Simulation summary

When SiHF surface species on a NiSi2(111) slab with silicon termination is calculated with rev-vdW-DF2 (remark: this method missed its lab check), the formation energy taking HF(g), SiH4(g) and H2(g) as reference states is -1.40 eV.

We ran HSE06-D3(BJ)//r2SCAN+rVV10 on an inhibitor layer of octylphosphonic acid (bound by OctPO3H2 + OH* → PC8H18O3* + H2O) on methylated amorphous SiO2 (a model of SiOCH), with 2.8 Si-CH3 and 1.4 OH per nm² (1.45 nm² cell) (remark: r2SCAN+rVV10 missed its lab check on layers' densities and losses; another form might fill its gaps; one patch of a glass that a learned potential made; the slab may have a lower form) and found that its ΔE per molecule added, θ = 0 → 0.7 nm⁻² is -0.81 eV and its ΔE per molecule added, θ = 0.7 → 1.4 nm⁻² is 0.09 eV.

When the gas-phase dissociative electron attachment e⁻ + SiEtF → SiF⁻ + C2H5 is calculated with r2SCAN-D4//ωB97X-D3(BJ) (remark: not checked against measurements), the thermochemical threshold E_th(0 K) is 1.74 eV.

When a pair of neutral Ta and Re atoms in vacuum (putative electronic ground state) is calculated with scalar-relativistic r2SCAN, the ε_HOMO(R = 1.6 Å) is -4.33 eV, the ε_HOMO(R = 1.8 Å) is -4.42 eV and the ε_HOMO(R = 2 Å) is -3.67 eV.

We ran ωB97M-V//ωB97X-D3(BJ) on the gas-phase silylation reaction In(CH3)3 + SiH2Cl2 → In(SiHCl2)(CH3)2 + CH4 (remark: not checked against measurements) and found that its enthalpy change from reactants to products at 298 K is -50.0 kJ/mol, its ΔG_rxn (100 °C, 1 bar) is -43.2 kJ/mol, its ΔG_rxn (200 °C, 1 bar) is -40.6 kJ/mol, its ΔG_rxn (300 °C, 1 bar) is -37.8 kJ/mol and its ΔG_rxn (400 °C, 1 bar) is -34.9 kJ/mol.

We ran scalar-relativistic r2SCAN on a pair of neutral P and Hf atoms in vacuum (putative electronic ground state) and found that its excitation energy from the lowest to the next electron configuration found at 0.25 Å is 0.08 eV, its excitation energy from the lowest to the next electron configuration found at 0.35 Å is 0.83 eV, its excitation energy from the lowest to the next electron configuration found at 0.5 Å is 0.96 eV, its excitation energy from the lowest to the next electron configuration found at 0.7 Å is 0.18 eV, its excitation energy from the lowest to the next electron configuration found at 0.9 Å is 0.03 eV and its excitation energy from the lowest to the next electron configuration found at 1.1 Å is 0.85 eV.

When tetragonal (P42/nmc) Hf0.5Zr0.5O2 with Gd on 12.5% of the cation sites and compensating vacancies on 3.12% of the O sites (clamped to the polar phase's (001) plane at 0% biaxial strain, in its own lowest orientation, one quasi-random Hf14Zr14Gd4O62 cell) is calculated with GGA-PBEsol (remark: the same calculation in r2SCAN+rVV10 missed its lab check; the tetragonal cell is distorted, and is tetragonal only on average), the mean static dielectric constant at fixed strain is 32.2, the out-of-plane static permittivity at fixed strain, fourfold axis in plane is 32.1, the lowest principal static κ at fixed strain is 28.5, the intermediate principal static dielectric constant at constant strain is 31.9 and the maximum principal value of the clamped static dielectric tensor (constant strain) is 36.3.

We ran r2SCAN+rVV10 on rock salt ZnO with Ti on 2.08% of the cation sites and compensating vacancies on 2.08% of the cation sites (stress-free, one quasi-random Zn46TiO48 cell) (remark: not checked against measurements) and found that its lattice parameter a is 4.253 Å.

We ran r2SCAN+rVV10 on the reaction GaMe3 → GaMe2* + Me* (GaMe3 = trimethylgallium) on clean TiN(100) surface (A = 1.16 nm² per cell) (remark: not checked against measurements) and found that its E(adsorbed products) − E(separated reactants) is -0.92 eV.

When MoOF4 adsorbed on disordered RuO2/Ru(0001) with 3.8 OH nm⁻², a stand-in for ruthenium's native oxide (A = 1.57 nm² per cell) is calculated with r2SCAN+rVV10 (remark: a structure isn't fully relaxed; one patch of a glass that a learned potential made; the reference surface relaxed to a lower form), the minimum Mo(molecule)–O(surface) distance is 1.89 Å, the minimum F(molecule)–Ru(surface) distance is 2.07 Å, the minimum F(molecule)–H(surface) distance is 1.93 Å, the maximum Mo-F bond elongation upon adsorption is 18 % and the Q_Bader(adsorbate) is -0.33 e.

When Hf0.5Zr0.5O2:Sm (Pca2₁, 18.8% cation-site substitution, 4.69% of O sites vacant for charge balance) (cell and ions relaxed to zero stress, single Hf13Zr13Sm6O61 SQS cell, single-domain state, 1 along the long axis, 3 along P measured from the fluorite phase) is calculated with GGA-PBEsol (remark: not checked against measurements; the polar phase is strongly distorted; a more distorted form of the stress-free polar phase is lower), the e33 is -0.57 C/m², the e31 is 0.44 C/m², the e32 is -0.39 C/m², the e15 is 0.10 C/m² and the e24 is 0.68 C/m².

We ran RPBE//rev-vdW-DF2 on the reaction SiCl* + H* → HCl* + Si* on Mo(110) (remark: not checked against measurements) and found that its energy of reaction with all species adsorbed separately is 1.78 eV.

When the etch step Cl2(g) → 2 Cl (each on 1 Ir) (Cl2 breaking its Cl-Cl bond) on clean IrO2(110) surface (surface area of 1.20 nm² per cell) is calculated with r2SCAN+rVV10 (remark: not checked against measurements; the saddle may be that of another motion), the activation energy E_a, referenced to the adsorbed state is 0.03 eV, the TS energy relative to separated reactants is -1.58 eV and the energy barrier for the back reaction is 2.61 eV.

When a surface Si atom (bonded to 4 Ni and Si, and to Cl of the adsorbate; 0.1 Å above the adsorbate-free surface's top heavy atom) beside reacted SiMe2Cl2 (split into C2H6ClSi (on Ni and Si) and Cl (on Si)) on bare NiSi(010), in the setting Pnma, whose b is the shortest axis (coverage 0.89 per nm²) is calculated with r2SCAN ΔSCF on r2SCAN+rVV10 geometries (remark: its lab check passed, but had no case like this; the thin slab distorts; the surface is metastable, as it has a lower form; other products may be lower), the Fermi-referenced Si 2p3/2 XPS binding energy calibrated to a single measured peak is 99.88 eV, the binding energy offset of the silicon 2p3/2 photoemission peak from the substrate's own peak is 0.31 eV, the initial-state Si 2p3/2 chemical shift referenced to the substrate signal is 0.22 eV and the final-state contribution to the Si 2p3/2 core-level shift relative to the substrate peak is 0.09 eV.

When an O atom (neighbours Ga at 1.83 Å (which has 4 O), Ga at 1.85 Å (4 O), Ga at 1.99 Å (4 O); 2.99 Å from the defect) at an O vacancy holding one H (charge 0; as H on metal; the missing O was bonded to 3 Ga; nearest metals Ga at 1.9 Å, Ga at 2.0 Å, Ga at 2.4 Å, Ga at 3.4 Å and Ga at 3.6 Å) in Ga2O3 in the amorphous phase is calculated with HSE06 on r2SCAN geometries (remark: a learned potential made the glass; it may ionize in a larger cell; this form is never the stable one in HSE06), the l = 0 component of the spin population in the atom's PAW augmentation sphere is 0.021 electrons and the p spin population ρ_p inside the atom's PAW sphere is 0.027 electrons.

We ran HSE on Ti6Ge5 (Ibam, No. 72) (r²SCAN meta-GGA geometry, axes labelled b, a, c from longest to shortest) and found that its ballistic conductance per unit area across the (001) plane is 0.388 ×10¹⁵ S/m², its ballistic conductance per unit area across the (100) plane is 0.255 ×10¹⁵ S/m², its ballistic conductance per unit area across the (010) plane is 0.208 ×10¹⁵ S/m², its ballistic conductance per unit area across the (110) plane is 0.255 ×10¹⁵ S/m², its ballistic conductance per unit area across the (101) plane is 0.361 ×10¹⁵ S/m² and its ballistic conductance per unit area across the (011) plane is 0.380 ×10¹⁵ S/m².

When the reaction WCp2* + O* → W(cyclo[CCHCHCHCH])(Cp)* + OH* on W(110) is calculated with optB88-vdW//rev-vdW-DF2 (remark: this method puts whole depositions too far uphill), the energy of reaction with all species adsorbed separately is 0.48 eV.

We ran r²SCAN on wurtzite AlN with Hf on 6.25% of the cation sites and compensating vacancies on 2.08% of the cation sites (stress-free, one quasi-random Al44Hf3N48 cell, single domain) (remark: the same calculation in r2SCAN+rVV10 missed its lab check) and found that its d33 is 6.7 pm/V, its d31 is -2.5 pm/V, its d15 is -2.7 pm/V and its piezoelectric strain coefficient d33,f of a laterally clamped film, along c is 5.01 pm/V.

When the reaction Ru(EtCp)(NC4H4) → Ru(NC4H4)* + EtCp* (Ru(EtCp)(NC4H4) = (ethylcyclopentadienyl)(pyrrolyl)ruthenium) on Cu native-oxide surrogate, Cu2O(100) with 5.6 bridging OH per square nanometer (A = 1.43 nm² per cell) is calculated with optB88-vdW//r2SCAN+rVV10 (remark: not checked against measurements), the E(adsorbed products) − E(separated reactants) is 1.12 eV.

We ran r2SCAN+rVV10 on lithium- and boron-codoped wurtzite ZnO, with 25% and 25% of cation sites occupied, respectively (fully relaxed, single Zn24Li12B12O48 SQS) (remark: not checked against measurements) and found that its kt² is 8.3 %.

We ran rev-vdW-DF2//r2SCAN+rVV10 on the etch step F2(g) → F (on a further Si) + F (on the site's neighbour Si), with the surface's As-Si and Si-Si parted (the first reaction of F2 near the Si-Si back bond of (*Si)2(*SiF)SiF; doped with As; As in place of a subsurface Si, two bonds from the site) on Si(100)-(2×1), with one F on each dimer atom (1.18 nm² cell) (remark: not checked against measurements; a state is metallic, and so sensitive to the k-mesh; for very heavy doping, and the dopant's effect is uncertain by about 0.1 eV) and found that its relative energy of the product (separated reactants = 0) is -7.06 eV.

When the coherent twin boundary on (111) in AlSb (F-43m) (a rotation twin, under 3% compressive strain along the plane's normal, counting the work against that constant stress, repeated every 34 Å) is calculated with HSE06 on r2SCAN geometries (remark: not checked against measurements; a shift away from the gap comes only from the repetition), the theoretical band gap reduction is 0.001 eV, the valence band edge shift with respect to the perfect crystal is -0.003 eV and the E_CBM − E_CBM(perfect crystal) is -0.004 eV.

When WSi2 (I4/mmm, No. 139) (C11b-type, [101] tensile loading, transverse and shear stresses relaxed) is calculated with r²SCAN (remark: past the first instability in r2SCAN), the lowest normal-mode frequency of a small supercell at tensile strain ε = 12.5% (centre-of-mass translations omitted, negative for an unstable mode) is -1.54 THz.

When the gas-phase dissociative electron attachment e⁻ + BH(OMe)2 → B(OMe)2⁻ + H is calculated with ωB97M-V//ωB97X-D3(BJ) (remark: not checked against measurements), the thermochemical threshold E_th(0 K) is 4.07 eV.